compound  symmetry  case  method  remark  result
Ga2O3 in the amorphous phase  -  O atom (bonded to 3 Ga at 1.87 to 1.92 Å) (the higher in coupling of 2 such), pristine, quenched model 8  r²SCAN  such values missed their lab check; a learned potential made the glass  quadrupole coupling C_Q of ¹⁷O 6.50 MHz; field-gradient asymmetry η 0.32
zinc-blende Si0.5Ge0.5  -  Cd(Si) defect, ordered compound, not a random alloy, M_tot(q = -1) = 1 μB, M_tot(q = -2) = 0 μB  r²SCAN  less sure for a partly filled level; from an extrapolated curve; such barriers missed their lab check, and real ones can be far lower  Marcus capture barrier (electron capture at charge -1) 0.50 eV; Marcus capture barrier (hole capture at charge -2) 0.77 eV
a bilayer of SnSSe (Se-Sn-S from the bottom) on HfSe2 sliding from AbC AcB to AbC BaC stacking  -  sites lettered from the bottom, anions in capitals, strained to a common lattice  DFT-LDA  not checked against measurements  lattice constant 3.685 Å; change in the electrostatic potential step (vacuum above minus below) -148.8 mV; switchable 2D polarization (half the magnitude of the change in the vertical dipole per area) 0.659 pC/m; sliding barrier (out of AbC AcB stacking) 27.95 meV per unit cell; sliding barrier per area (out of AbC AcB stacking) 2.377 meV/Å²; sliding barrier (out of AbC BaC stacking) 5.24 meV per unit cell
transition state in the aqueous oxidation of the Ge-Ge bond of GeH2(GeH3)-GeH3 (a cluster model of germanium) by H2O2  -  2 further explicit waters, etchant at 1 mol/L, one-step oxidation; at this point: 2 Ge-O bonds form, Ge-Ge breaks and O-O breaks  ωB97M-V/SMD//B3LYP-D4  -  Ge-Ge Wiberg bond order (bond to the leaving group) 0.80; intrinsic atomic orbital charge on the central Ge 0.23 e; intrinsic atomic orbital charge on the leaving Ge 0.34 e; Ge-O Wiberg bond order (forming bond) 0.22
product complex of the vapor-phase ligand redistribution Ta(CH3)2Cl3 + Al(CH3)3 → Ta(CH3)3Cl2 + Al(CH3)2Cl  -  calculated as a singlet  PW6B95-D3(BJ)//ωB97X-D3(BJ)  not checked against measurements  enthalpy at 298 K relative to the separated reactants -73.7 kJ/mol
Mo  Im-3m, no. 229  decohesion at a (100) layer of selenium atoms substituting for molybdenum, Se areal density 2.52 nm⁻², i.e. 1 per 4 in-plane primitive cells, uncharged cell, interlayer spacing 1.58 Å at the cut  r2SCAN+rVV10 on r2SCAN geometries  not checked against measurements; r2SCAN probably overstates the clean faces' magnetism  change in the rigid work of separation per Se atom (from the pure crystal's) -3.40 eV; peak traction (in rigid separation, estimated at r2SCAN's peak opening) 37.3 GPa; relative change in the peak traction (from the pure crystal's, estimated at r2SCAN's peak opening) -16.4 %
polar orthorhombic (space group No. 29) HfO2 co-substituted with La (3.12% of cation sites) and Y (3.12% of cation sites) plus compensating O-site vacancies (1.56% of O sites)  -  zero stress, single Hf30LaYO63 SQS, homogeneous polarization switching via Pbcm, O ions crossing the cation planes  r²SCAN  not checked against measurements  switching barrier 165.4 meV per formula unit; energy of the reversed state relative to the start, with the dopants left in place -3.9 meV per formula unit; spontaneous polarization (half the charge switched along c) 67.6 μC/cm²
amorphous Ga-Zn oxide (Ga:Zn = 1:2)  -  Zn atom (bonded to 4 O; 2.49 Å from the defect) at interstitial H (charge +1; as a hydroxyl; nearest metals Zn at 2.5 Å, Zn at 2.5 Å, Zn at 2.5 Å, Zn at 2.8 Å and Zn at 2.8 Å)  r²SCAN  not checked against measurements; a learned potential made the glass; without the cell's charged background, about 0.2 eV higher per unit of positive charge; with the core hole its sign may differ  initial-state Zn 1s binding-energy shift (relative to its element's mean in the defect-free film) 0.35 eV; initial-state Zn 1s binding-energy shift (relative to the same atom without the defect) 0.11 eV
hydroxylated monoclinic HfO2(-111) surface (2.3 terminal OH/nm², 2.3 bridging OH/nm²)  -  S atom (bonded to C, and to Hf of the surface) of intact adsorbed COS, surface coverage 0.76 nm⁻²  HSE06 ΔSCF on r2SCAN+rVV10 geometries  its lab check passed, but had no case like this; at best metastable, as a reacted form is lower  core-level S 2p3/2 binding energy (from the vacuum level of the adsorbate-free surface, calibrated to one measured line) 167.25 eV
Rh(111)/w-Al0.86B0.14N(0001)/Rh(111) capacitor in short circuit  -  8 cation layers, cation-ordered alloy with the minority species in zigzag chains, face-centered cubic Rh strained into lattice match with the film, sharp-interface monodomain model, layers indexed from the interface at the tail of P  r2SCAN+rVV10  not checked against measurements  density of states at the Fermi level in cation plane 1 0.011 per eV per cation; density of states at the Fermi level in cation plane 2 0.0014 per eV per cation; density of states at the Fermi level in cation plane 3 0.00017 per eV per cation; density of states at the Fermi level in cation plane 4 2.7e-05 per eV per cation; density of states at the Fermi level in cation plane 5 6.5e-05 per eV per cation; density of states at the Fermi level in cation plane 6 0.00044 per eV per cation
GaP  -  Os(Ga) defect, spin state with total moment 1 μB for defect charge 0 and 2 μB for defect charge -1  HISS  the spin is unsure  mass-weighted displacement ΔQ between the charge states (0/-1) 2.14 amu^½ Å; largest displacement of an atom between the charge states (0/-1) 0.10 Å
amorphous In-Ga-Zn-O (In:Ga:Zn = 4:1:1)  -  In atom (bonded to 5 O; 3.63 Å from the defect) at an O vacancy holding one H (charge +1; as H on metal; the missing O was bonded to 4 In; nearest metals In at 2.1 Å, In at 2.3 Å, In at 2.5 Å, In at 2.6 Å and Ga at 3.3 Å)  HSE06 on r2SCAN geometries  such values missed their lab check, which had only other elements; a learned potential made the glass; the sign means little, as η is near 1  quadrupole coupling C_Q of ¹¹⁵In 214 MHz
GaN(0001), with three Cl for every four top Ga atoms  -  one impact of a neutral 25 eV Ar atom, incident along the normal, on a line that passes 1.42 Å from Cl 1.8 Å above the top and 0.16 Å from Ga 0.1 Å below the top, slab at 0 K, depths below the host's highest atom, negative above it  r2SCAN molecular dynamics  one trajectory, not a mean  depth of the projectile (at 1.2 fs) -5.22 Å; depth of the projectile (at 7.1 fs) -4.57 Å; depth of the projectile (at 13 fs) -3.92 Å; depth of the projectile (at 19.2 fs) -3.28 Å; depth of the projectile (at 26.1 fs) -2.65 Å; depth of the projectile (at 34 fs) -2.05 Å
O diffusion along the (21-31) twin boundary in hcp Ru  -  -  GGA-PBEsol  the same calculation in r2SCAN missed its lab check  activation energy including any defect formation (along [-12-1-3]) 0.58 eV; activation energy including any defect formation (in the plane, perpendicular to [-12-1-3]) 1.75 eV; activation energy in the easiest direction minus the bulk's -0.46 eV; activation energy in the easiest direction minus the bulk's, plus the segregation energy -2.66 eV
single Fe adatom at an A step (with a square microfacet) of Zn(0001)  -  -  r2SCAN+rVV10  the adatom is metastable, as it's lower once it enters or rearranges the surface  distance to the nearest Zn atom (at the step's foot) 2.41 Å; Bader charge (at the step's foot) 0.21 e; magnitude of its Hirshfeld spin moment (at the step's foot) 3.15 μB
bare tetragonal SrTiO3(001), TiO2-ended  -  ordered monolayer of C6H6O (R-OH → RO* + H*, R = phenyl, H* on a surface anion), packing density 3.3 molecules/nm², 1 per supercell  optB88-vdW on rev-vdW-DF2 geometries  this kind of calculation missed its lab check; such changes were mostly too negative  change in work function on coating (the step in the vacuum level, with no band bending) -0.31 eV